RuFe2Ge in Pmmm / r2SCAN / main component Vzz of the EFG tensor at Ru: -4.89 ×10²¹ V/m² / asymmetry parameter of the electric field gradient at Ru: 0.66 / Ru NQCC (absolute value): 54.4 MHz / highest ν_NQR(Ru): 15.2 MHz / main component Vzz of the EFG tensor at Ge: -6.88 ×10²¹ V/m² / asymmetry parameter of the electric field gradient at Ge: 0.30
ZrCe2K3S6 in C2/m / r2SCAN+rVV10 / Zr–S nearest-neighbor distance: 2.66 angstrom / Ce–S nearest-neighbor distance: 2.85 angstrom / K–S nearest-neighbor distance: 3.12 angstrom